Simulation summary

With r2SCAN+rVV10, we obtain for the band of the symmetric C-H stretch of CH3 bonded to Si (3 modes per cell) at the reacting site after the step O-H* + SiMe3(NMe2) → O-SiMe3* + HNMe2 on amorphous InGaZnO4 surface with 6.9 OH groups per nm² (1.2 nm² surface cell) (remark: not checked against measurements; one small patch, and a learned potential made the glass; the product may have lower forms) an out-of-plane IR intensity per cell of 5.2 km/mol.

Calculations on the reaction H2* → 2 H* on Ni-terminated δ-Ni2Si(100) (axes b < a < c) precovered with 5.7 Cl per nm² (supercell area of 1.05 nm²) with harmonic transition-state theory on rev-vdW-DF2 (remark: this method missed its lab check on clean surfaces' barriers; the barrier may be too high, as the path starts above the reactants' lowest state) yield a log10 kf(200 °C) in s⁻¹ of 9.0, a log10 kf(300 °C) in s⁻¹ of 9.7, a log10 kf(400 °C) in s⁻¹ of 10.2, a 300 °C reverse rate constant per site at unit coverages, log10(k/s⁻¹) of 9.5 and a decadic logarithm of the reactive sticking coefficient at 300 °C in the absence of blocking by the layer of -0.8.

Calculations on the gas-phase dissociative ionization e⁻ + Mo(C2Me2)(CO)5 → Mo(CO)5⁺ + MeC≡CMe + 2 e⁻ (C2Me2: 2-butyne) with r2SCAN-D4//ωB97X-D3(BJ) (remark: not checked against measurements) yield a thermodynamic threshold energy at 0 K of 9.62 eV.

Calculations on a bilayer of GaSe-type GaInS2 (S-In-Ga-S from the bottom) on GaSe-type GaInS2 (S-Ga-In-S from the bottom) in AbbA BaaB stacking (registry given bottom first, anions in caps) with DFT-LDA (remark: not checked against measurements) yield a van der Waals gap (distance between facing atomic planes) of 2.913 angstrom, a rigid-layer shear mode frequency of 14.9 cm⁻¹ and an out-of-plane rigid-layer mode frequency of 29.6 cm⁻¹.

Calculations on interstitially incorporated C close to where the SiO2 film meets the 4H-SiC(1-100) substrate (1.0 Å into the amorphous SiO2 from interface 2, bonded to 1 C + 1 O at charge +2, bonded to 1 C + 1 O + 1 Si at charge -2, Fermi level at the VBM of 4H-SiC, against graphite) with r²SCAN (remark: one site in one model; not checked against measurements) yield an E_form(q = +2) of 1.40 eV, an E_form(q = +1) of 1.40 eV and an E_form(q = -1) of 4.57 eV.

Calculations on the Si–N bond-breaking reaction of Si(NHSiH3)(OH)2-NHSiH3 (a cluster representing silicon nitride) with HF and H3PO4 in water (associative mechanism, not the lowest pathway located, 3 additional explicit waters, preformed etchant complex at 1 mol/L) with ωB97M-V/SMD//B3LYP-D4 (remark: this method missed its lab check; ωB97M-V's Si-N barriers are far below those from measured etch rates) yield a largest free energy barrier at 25 °C measured from the reactants or any preceding minimum of 40.0 kJ mol⁻¹.

With r2SCAN+rVV10, we obtain for a 3-atom Pt cluster on monolayer MoSe2 (lowest form found, unreacted with the surface) (remark: this method missed its lab check) a cluster binding energy per atom vs. separated adatoms on the surface (positive = bound) of 0.56 eV, a binding energy of one atom to the rest of the adsorbed cluster, relative to an isolated adatom (positive if bound) of 1.45 eV, an energy per atom relative to the bulk metal of 2.58 eV and an energy released per atom on forming the adsorbed cluster from free gas-phase atoms (positive if exothermic) of 3.53 eV.

With HSE, we obtain for a vacancy of Ge next to interstitial F in diamond-cubic Ge (space group Fd-3m) (at the measured lattice, charge 0, spin 1/2, about Cs symmetry, nucleus: F with 1 Ge at 1.81 Å, part of the defect, 2.8 Å from the atom with the most spin) (remark: sensitive to the k-mesh; in a test radical the isotropic part was over 25% off the all-electron value) a smallest-magnitude ¹⁹F HFC tensor principal component of 102 MHz, an intermediate-magnitude principal value of the ¹⁹F hyperfine tensor of 104 MHz, a ¹⁹F hyperfine A-tensor eigenvalue with the largest absolute value of 201 MHz and a core contribution to the ¹⁹F Fermi-contact hyperfine coupling of -21.6 MHz.

Calculations on amorphous Ta40W35Si25 with one Ta atom replaced by P (site average) with PBEsol on r2SCAN geometries (remark: not checked against measurements; a learned potential made the glass; some hops differ from the host atom's; only 1 site gave a value; sites were chosen for an easy hop of the host's atom) yield an impurity–vacancy binding energy with a neighboring V_Ta (positive values mean attraction) of 0.21 eV and an activation energy of the vacancy hop relative to that of Ta itself (difference in barriers minus vacancy binding) of -0.36 eV.

Calculations on F diffusion along the coincidence interface of Cu(111) with N-terminated TiN(111) (matched at 4:3 surface cells, rotated by 30°, TiN strained by -2.4% and -2.4%) with GGA-PBEsol (remark: the same calculation in r2SCAN missed its lab check; an idealized interface; some host atoms leave their sites in the lowest form) yield a diffusion barrier of interstitial F along [-101] of 0.46 eV and a diffusion barrier of interstitial F along [1-21] of 0.46 eV.

With r2SCAN with semicore states, we obtain for the 108 O atoms in amorphous In-Ga-O with In:Ga = 1:1 (defect-free quenched configuration #6) (remark: such values missed their lab check; a learned potential made the glass) an overall mean magnitude of the ¹⁷O NMR quadrupolar coupling C_Q of 3.92 MHz, an average absolute nuclear quadrupole coupling constant (C_Q) of ¹⁷O for the 74 sites with 3-fold metal coordination of 4.61 MHz and an average absolute nuclear quadrupole coupling constant (C_Q) of ¹⁷O for the 34 sites with 4-fold metal coordination of 2.44 MHz.

With r2SCAN molecular dynamics, we obtain for a primary Te recoil in Sb2Te3 (tetradymite structure, 3-fold coordinated by Sb, 140-atom supercell at 0 K, r2SCAN+rVV10 lattice constants, recoil ~3° from [11-20] and 42° from a bond direction, impact parameter 0.2 Å with the Te atom 4.3 Å ahead) (remark: not checked against measurements; the damage lies in a narrow window, as a stronger kick left none; from the kinematics of one head-on collision with a free atom) a kinematic threshold energy Eth of incident H ions for any lasting lattice damage of 255 eV, a kinematic threshold energy Eth of incident He ions for any lasting lattice damage of 67.2 eV, a kinematic threshold energy Eth of incident B ions for any lasting lattice damage of 27.5 eV, a kinematic threshold energy Eth of incident F ions for any lasting lattice damage of 17.6 eV, a kinematic threshold energy Eth of incident Ar ions for any lasting lattice damage of 10.9 eV and a kinematic threshold energy Eth of incident As ions for any lasting lattice damage of 8.51 eV.